{"formula": "bare Cu2O(111) surface", "case": "top Cu atom (originally bonded to 1 O) carrying 1 Cl and 2 CO (the surface has 1 H on its O atoms), simulation cell with a 1.24 nm² cross-section parallel to the surface", "xc": "r²SCAN+rVV10", "remark": "a state may be metastable; its electronic state is in doubt", "q_Bader(Cu) [e]": 0.56, "total Bader charge of the ligands [e]": -0.79, "outward movement of the Cu atom [Å]": 2.05, "residual coordination number of the Cu atom to the surface": 0}